{"compound": "orthorhombic Ti₂SiGe", "space_group": "Cmmm", "method": "r2SCAN-L", "E_form [eV atom⁻¹]": -0.42}